Computed values

Formula & Space group & System & Functional & Remark & Result \\
\hline
intermetallic RuTi & Pm-3m & vacancy-mediated migration of Ni, Ti sublattice, paired with V_Ti, rich limits at the elemental references or the onset of spontaneous vacancy formation, other compounds not considered & optB86b-vdW on r2SCAN geometries & the same calculation in r2SCAN missed its lab check; an upper bound; diffusion in real samples may be far faster & activation energy of diffusion with equilibrium vacancies (Ru-rich) 4.76 eV; activation energy of diffusion with equilibrium vacancies (Ti-rich) 6.29 eV \\
IrO2 & P42/mnm & Ga migration by the vacancy mechanism, on Ir's site, paired with a vacancy of Ir, rich limits set by the pure elements or spontaneous vacancies, ignoring other compounds & PBEsol on r2SCAN geometries & the same calculation in r2SCAN missed its lab check; diffusion in real samples may be far faster & activation energy of diffusion with equilibrium vacancies (Ir-rich) 7.75 eV; activation energy of diffusion with equilibrium vacancies (O-rich) 5.09 eV \\
molybdenum phosphide MoP & P-6m2 & vacancy-mediated migration of Ge, Mo sublattice, paired with V_Mo, rich limits at the elemental references or the onset of spontaneous vacancy formation, other compounds not considered & PBEsol on r2SCAN geometries & the same calculation in r2SCAN missed its lab check; a structure wasn't relaxed in its final electronic state; an upper bound; diffusion in real samples may be far faster & activation energy of diffusion with equilibrium vacancies (Mo-rich) 5.97 eV; activation energy of diffusion with equilibrium vacancies (P-rich) 4.44 eV \\
tantalum aluminum carbide Ta$_{2}$AlC & P6$_{3}$/mmc & vacancy-mediated migration of Zr, initial configuration Zr on Al site plus V(Al), ground-state pair has Zr shifted to the Ta site & DFT (r2SCAN) & this method missed its lab check; diffusion in real samples may be far faster & activation energy of diffusion with equilibrium vacancies (against bulk Al) 4.12 eV \\
TiC & Fm-3m & Pd migration by the vacancy mechanism, on C's site, paired with a vacancy of C, rich limits set by the pure elements or spontaneous vacancies, ignoring other compounds & RPBE on r2SCAN geometries & the same calculation in r2SCAN missed its lab check; diffusion in real samples may be far faster & activation energy of diffusion with equilibrium vacancies (Ti-rich) 2.35 eV; activation energy of diffusion with equilibrium vacancies (C-rich) 2.85 eV \\
nickel silicide NiSi & Pnma & vacancy-mediated migration of Sb, substitutional on the Si site, paired with a Si vacancy, b < a < c setting, chemical potentials limited by the elemental phases or spontaneous vacancy formation, competing compounds neglected & PBEsol on r2SCAN geometries & the same calculation in r2SCAN missed its lab check; an upper bound; diffusion in real samples may be far faster & activation energy of diffusion with equilibrium vacancies (Ni-rich) 2.00 eV; activation energy of diffusion with equilibrium vacancies (Si-rich) 3.18 eV \\
tungsten silicide WSi$_{2}$ & I4/mmm & vacancy-mediated migration of Ga, Si sublattice, paired with V_Si, rich limits at the elemental references or the onset of spontaneous vacancy formation, other compounds not considered & PBEsol on r2SCAN geometries & the same calculation in r2SCAN missed its lab check; may not be converged with the cell's size; diffusion in real samples may be far faster & activation energy of diffusion with equilibrium vacancies (W-rich) 2.46 eV; activation energy of diffusion with equilibrium vacancies (Si-rich) 3.13 eV \\
Ti2AlN & P63/mmc & Ir migration by the vacancy mechanism, on Al's site, paired with a vacancy of Al & RPBE on r2SCAN geometries & the same calculation in r2SCAN missed its lab check; diffusion in real samples may be far faster & activation energy of diffusion with equilibrium vacancies (against bulk Al) 3.73 eV \\
Ru2Al3 & I4/mmm & Au migration by the vacancy mechanism, on Ru's site, paired with a vacancy of Ru, rich limits set by the pure elements or spontaneous vacancies, ignoring other compounds & optB86b-vdW on r2SCAN geometries & the same calculation in r2SCAN missed its lab check; an upper bound; diffusion in real samples may be far faster & activation energy of diffusion with equilibrium vacancies (Ru-rich) 5.40 eV; activation energy of diffusion with equilibrium vacancies (Al-rich) 3.73 eV \\
niobium carbide NbC & Fm-3m & vacancy-mediated migration of Pt, Nb sublattice, paired with V_Nb, rich limits at the elemental references or the onset of spontaneous vacancy formation, other compounds not considered & optB86b-vdW on r2SCAN geometries & the same calculation in r2SCAN missed its lab check; diffusion in real samples may be far faster & activation energy of diffusion with equilibrium vacancies (Nb-rich) 7.03 eV; activation energy of diffusion with equilibrium vacancies (C-rich) 6.91 eV \\
titanium silicide TiSi$_{2}$ & Fddd & vacancy-mediated migration of Os, substitutional on the Ti site, paired with a Ti vacancy, a < b < c setting, chemical potentials limited by the elemental phases or spontaneous vacancy formation, competing compounds neglected & PBEsol on r2SCAN geometries & the same calculation in r2SCAN missed its lab check; diffusion in real samples may be far faster & activation energy of diffusion with equilibrium vacancies (Ti-rich) 8.40 eV; activation energy of diffusion with equilibrium vacancies (Si-rich) 6.39 eV \\
C2 Si1 Ti3 & P6$_{3}$/mmc & vacancy-mediated migration of Be, occupying the Si lattice site, associated with a missing Si atom & DFT (r2SCAN) & this method missed its lab check; diffusion in real samples may be far faster & activation energy of diffusion with equilibrium vacancies (against bulk Si) 2.83 eV \\
zirconium boride ZrB$_{2}$ & P6/mmm & vacancy-mediated migration of Na, Zr sublattice, paired with V_Zr, rich limits at the elemental references or the onset of spontaneous vacancy formation, other compounds not considered & RPBE on r2SCAN geometries & the same calculation in r2SCAN missed its lab check; may not be converged with the cell's size; a lower, disordered structure isn't counted; diffusion in real samples may be far faster & activation energy of diffusion with equilibrium vacancies (Zr-rich) 10.23 eV; activation energy of diffusion with equilibrium vacancies (B-rich) 7.25 eV \\
vanadium nitride VN & P-6m2 & vacancy-mediated migration of Hf, substitutional on the V site, paired with a V vacancy, chemical potentials limited by the elemental phases or spontaneous vacancy formation, competing compounds neglected & PBEsol on r2SCAN geometries & the same calculation in r2SCAN missed its lab check; a structure wasn't relaxed in its final electronic state; diffusion in real samples may be far faster & activation energy of diffusion with equilibrium vacancies (V-rich) 6.87 eV; activation energy of diffusion with equilibrium vacancies (N-rich) 4.11 eV \\
tungsten carbide WC & P-6m2 & vacancy-mediated migration of Sb, C sublattice, paired with V_C, rich limits at the elemental references or the onset of spontaneous vacancy formation, other compounds not considered & PBEsol on r2SCAN geometries & the same calculation in r2SCAN missed its lab check; diffusion in real samples may be far faster & activation energy of diffusion with equilibrium vacancies (W-rich) 5.92 eV; activation energy of diffusion with equilibrium vacancies (C-rich) 6.41 eV \\
Ti & P6$_{3}$/mmc & vacancy-mediated migration of Ru, occupying the Ti lattice site, associated with a missing Ti atom & DFT (r2SCAN) & this method missed its lab check on differences between solutes; a lower path may be missing & activation energy of diffusion with equilibrium vacancies 2.80 eV; activation energy of diffusion at a fixed vacancy concentration 0.47 eV \\
titanium silicide Ti$_{5}$Si$_{3}$ & P6$_{3}$/mcm & vacancy-mediated migration of Fe, Ti sublattice, paired with V_Ti, rich limits at the elemental references or the onset of spontaneous vacancy formation, other compounds not considered & PBEsol on r2SCAN geometries & the same calculation in r2SCAN missed its lab check; a lower path may be missing; diffusion in real samples may be far faster & activation energy of diffusion with equilibrium vacancies (Ti-rich) 5.67 eV; activation energy of diffusion with equilibrium vacancies (Si-rich) 4.33 eV \\
titanium silicide TiSi & Pnma & vacancy-mediated migration of Mn, on the Ti site, paired with a V_Ti, axes b < c < a, rich limits from the pure elements or spontaneous vacancy formation, competing phases ignored & optB86b-vdW on r2SCAN geometries & the same calculation in r2SCAN missed its lab check; diffusion in real samples may be far faster & activation energy of diffusion with equilibrium vacancies (Ti-rich) 6.10 eV; activation energy of diffusion with equilibrium vacancies (Si-rich) 4.56 eV \\
molybdenum carbide MoC & P-6m2 & vacancy-mediated migration of Zn, Mo sublattice, paired with V_Mo, rich limits at the elemental references or the onset of spontaneous vacancy formation, other compounds not considered & RPBE on r2SCAN geometries & the same calculation in r2SCAN missed its lab check; diffusion in real samples may be far faster & activation energy of diffusion with equilibrium vacancies (Mo-rich) 7.74 eV; activation energy of diffusion with equilibrium vacancies (C-rich) 7.37 eV \\
Zr & P6$_{3}$/mmc & vacancy-mediated migration of Mn, occupying the Zr lattice site, associated with a missing Zr atom & optB86b-vdW on r2SCAN geometries & the same calculation in r2SCAN missed its lab check on differences between solutes & activation energy of diffusion with equilibrium vacancies 3.05 eV; activation energy of diffusion at a fixed vacancy concentration 0.88 eV \\
hafnium nitride HfN & Fm-3m & vacancy-mediated migration of Os, N sublattice, paired with V_N, rich limits at the elemental references or the onset of spontaneous vacancy formation, other compounds not considered & RPBE on r2SCAN geometries & the same calculation in r2SCAN missed its lab check; diffusion in real samples may be far faster & activation energy of diffusion with equilibrium vacancies (Hf-rich) 2.83 eV; activation energy of diffusion with equilibrium vacancies (N-rich) 3.59 eV \\
niobium nitride Nb$_{4}$N$_{3}$ & I4/mmm & vacancy-mediated migration of Au, Nb sublattice, paired with V_Nb, rich limits at the elemental references or the onset of spontaneous vacancy formation, other compounds not considered & RPBE on r2SCAN geometries & the same calculation in r2SCAN missed its lab check; diffusion in real samples may be far faster & activation energy of diffusion with equilibrium vacancies (Nb-rich) 4.32 eV; activation energy of diffusion with equilibrium vacancies (N-rich) 2.95 eV \\
intermetallic Mo$_{3}$Al & Pm-3n & vacancy-mediated migration of In, Mo sublattice, paired with V_Mo, rich limits at the elemental references or the onset of spontaneous vacancy formation, other compounds not considered & optB86b-vdW on r2SCAN geometries & the same calculation in r2SCAN missed its lab check; an upper bound; diffusion in real samples may be far faster & activation energy of diffusion with equilibrium vacancies (Mo-rich) 5.54 eV; activation energy of diffusion with equilibrium vacancies (Al-rich) 5.23 eV \\
intermetallic NiAl & Pm-3m & vacancy-mediated migration of Ca, Al sublattice, paired with V_Al, rich limits at the elemental references or the onset of spontaneous vacancy formation, other compounds not considered & PBEsol on r2SCAN geometries & the same calculation in r2SCAN missed its lab check; diffusion in real samples may be far faster & activation energy of diffusion with equilibrium vacancies (Ni-rich) 2.57 eV; activation energy of diffusion with equilibrium vacancies (Al-rich) 3.69 eV \\
intermetallic Ni$_{2}$Al$_{3}$ & P-3m1 & vacancy-mediated migration of Ti, Ni sublattice, paired with V_Ni, rich limits at the elemental references or the onset of spontaneous vacancy formation, other compounds not considered & DFT (r2SCAN) & this method missed its lab check; an upper bound; diffusion in real samples may be far faster & activation energy of diffusion with equilibrium vacancies (Ni-rich) 3.22 eV; activation energy of diffusion with equilibrium vacancies (Al-rich) 1.63 eV \\
Ru & P6$_{3}$/mmc & vacancy-mediated migration of Ir, occupying the Ru lattice site, associated with a missing Ru atom & optB86b-vdW on r2SCAN geometries & the same calculation in r2SCAN missed its lab check on differences between solutes & activation energy of diffusion with equilibrium vacancies 5.33 eV; activation energy of diffusion at a fixed vacancy concentration 2.40 eV \\
intermetallic OsAl & Pm-3m & vacancy-mediated migration of Co, Os sublattice, paired with V_Os, rich limits at the elemental references or the onset of spontaneous vacancy formation, other compounds not considered & optB86b-vdW on r2SCAN geometries & the same calculation in r2SCAN missed its lab check; an upper bound; diffusion in real samples may be far faster & activation energy of diffusion with equilibrium vacancies (Os-rich) 4.15 eV; activation energy of diffusion with equilibrium vacancies (Al-rich) 3.41 eV \\
Re & P6$_{3}$/mmc & vacancy-mediated migration of Pt, occupying the Re lattice site, associated with a missing Re atom & PBEsol on r2SCAN geometries & the same calculation in r2SCAN missed its lab check on differences between solutes & activation energy of diffusion with equilibrium vacancies 5.70 eV; activation energy of diffusion at a fixed vacancy concentration 2.20 eV \\
NbSi2 & P6222 & Ta migration by the vacancy mechanism, on Nb's site, paired with a vacancy of Nb, rich limits set by the pure elements or spontaneous vacancies, ignoring other compounds & optB86b-vdW on r2SCAN geometries & the same calculation in r2SCAN missed its lab check; an upper bound; diffusion in real samples may be far faster & activation energy of diffusion with equilibrium vacancies (Nb-rich) 8.49 eV; activation energy of diffusion with equilibrium vacancies (Si-rich) 6.89 eV \\
molybdenum carbide Mo$_{2}$C & Pbcn & vacancy-mediated migration of Nb, on the Mo site, paired with a V_Mo, axes a < c < b, rich limits from the pure elements or spontaneous vacancy formation, competing phases ignored & DFT (r2SCAN) & this method missed its lab check; diffusion in real samples may be far faster & activation energy of diffusion with equilibrium vacancies (Mo-rich) 5.05 eV; activation energy of diffusion with equilibrium vacancies (C-rich) 4.80 eV \\
rhodium silicide RhSi & Pnma & vacancy-mediated migration of Al, substitutional on the Si site, paired with a Si vacancy, b < a < c setting, chemical potentials limited by the elemental phases or spontaneous vacancy formation, competing compounds neglected & PBEsol on r2SCAN geometries & the same calculation in r2SCAN missed its lab check; diffusion in real samples may be far faster & activation energy of diffusion with equilibrium vacancies (Rh-rich) 2.39 eV; activation energy of diffusion with equilibrium vacancies (Si-rich) 4.16 eV \\
tantalum silicide TaSi$_{2}$ & P6$_{2}$22 & vacancy-mediated migration of Nb, Ta sublattice, paired with V_Ta, rich limits at the elemental references or the onset of spontaneous vacancy formation, other compounds not considered & RPBE on r2SCAN geometries & the same calculation in r2SCAN missed its lab check; an upper bound; diffusion in real samples may be far faster & activation energy of diffusion with equilibrium vacancies (Ta-rich) 8.27 eV; activation energy of diffusion with equilibrium vacancies (Si-rich) 6.94 eV \\